Calculated properties

Compound & System & Functional & Remark & Result \\
\hline
Ga_Si near the Si₃N₄/GaN polar-face interfaces & interface 1 between GaN (Ga face, (0001)) and amorphous Si₃N₄, 5.6 Å into the Si₃N₄, 4 N nearest neighbours & HSE06 & one site in one model; a metastable level; includes a wider rearrangement of the stack; involves a charge at which the stack's own anions bond to each other; its depth differs with its charge; this method missed its lab check & thermodynamic charge transition level ε(+1/0) referenced to the GaN valence band maximum 1.56 eV; trap depth below the GaN conduction band edge, +1/0 transition 1.65 eV; defect level (+1/0) above EV of a-Si₃N₄ 1.19 eV; Ec − E(+1/0), amorphous Si₃N₄ 3.25 eV \\
O on N's site with added H near the interface of Al2SiO5 on GaN(0001) & d = 4.1 Å into GaN, interface 1: Ga-polar GaN(0001)/Al₂SiO₅ & HSE06 & one site in one model; its depth differs with its charge; this method missed its lab check & thermodynamic charge transition level ε(+2/0) referenced to the GaN valence band maximum 2.43 eV \\
H-decorated V_Ga near the SiO₂/polar-face GaN interface & d = 3.3 Å into GaN, interface 1: Ga-polar GaN(0001)/SiO₂ & HSE06 & one site in one model; one charge is only metastable; the defect moves or rebonds away from this site; a broken-symmetry spin state; this method missed its lab check & thermodynamic charge transition level ε(+2/+1) referenced to the GaN valence band maximum -0.07 eV \\
an N vacancy with added 2 H near the interface of Al2O3 on GaN(0001) & 1.5 Å into the GaN from interface 1, the Ga face, (0001), of GaN against Al2O3 & TASK & one site in one model; a metastable level in HSE06; the passivant doesn't stay bonded at the defect; the defect moves or rebonds away from this site; includes a wider rearrangement of the stack; its depth differs with its charge; the same calculation in HSE06 missed its lab check & thermodynamic charge transition level ε(+3/+2) referenced to the GaN valence band maximum 2.13 eV \\